Calculated properties

1. Hf3ZrB4 (Cm, no. 8): DFT (PBEsol) longitudinal acoustic velocity (polycrystalline average) 6.089 km s⁻¹, polycrystalline transverse sound velocity 3.786 km s⁻¹, elastic-constant Debye temperature TD 531.1 K